1. InF3 (01-12) surface, ligand transfer F* + Ga(NMe2)3 → NMe2* + GaF(NMe2)2, which hands NMe2 to a top In atom (originally bonded to 6 F), 1.17 nm² slab cell: r2SCAN+rVV10 (remark: this method missed its lab check on barriers; a higher saddle may lie on the way; a lower path may exist; a structure isn't fully relaxed; its electronic state is in doubt; the product has a lower form; the saddle may be that of another motion) E_a,overall (largest rise from any state to a later one, incl. desorption) 4.26 eV